{"formula": "AlSb", "case": "(110)-oriented film, t ≈ 9 Å, outermost Sb atoms replaced with P", "xc": "DFT (r2SCAN)", "IP [eV]": 5.3}
{"formula": "Sn2GeSe6", "sg": "C2/m", "case": "sheet, 1 layer", "xc": "revTPSS", "IP [eV]": 5.9}
{"formula": "Bi2Sb2Se3Te3", "sg": "Cm", "case": "(010) surface, 4.2 Å film", "xc": "HSE06@PBE", "IP [eV]": 5.6}
{"formula": "YGdSb2(11-20) surface", "sg": "#166", "case": "thickness t = 4.4 Å", "xc": "r2SCAN+D3(BJ)", "IP [eV]": 4.5}
{"formula": "delafossite CuLaO2(11-20) surface", "case": "thickness t = 7.6 Å", "xc": "DFT (r2SCAN)", "IP [eV]": 3.7}
{"formula": "RbBa2PCl2", "sg": "P-6m2", "case": "(11-20) surface, 8.9 Å film", "xc": "DFT-PBEsol", "IP [eV]": 2.8}
{"formula": "AlGa2As3(100) surface", "sg": "#119", "case": "thickness t = 4.1 Å", "xc": "HSEsol", "IP [eV]": 5.9}
{"formula": "SbGaSe2S", "case": "sheet", "xc": "HSE06@PBE", "remark": "doubtful", "IP [eV]": 5.7}
{"formula": "FeScCl6", "case": "2D slab", "xc": "DFT (r2SCAN)", "IP [eV]": 8.1}
{"formula": "Sn2GeSeTe2(11-20) surface", "sg": "#156", "case": "thickness t = 4.3 Å", "xc": "DFT-PBEsol", "IP [eV]": 4.6}
{"formula": "hexagonal diamond Sn(0001) surface", "sg": "#194", "case": "slab thickness 11.6 Å, H-passivated", "xc": "r2SCAN+D3(BJ)", "IP [eV]": 4.7}
{"formula": "Ga2PAs(11-20) surface", "sg": "#156", "case": "thickness t = 3.9 Å", "xc": "DFT (LDA)", "IP [eV]": 5.7}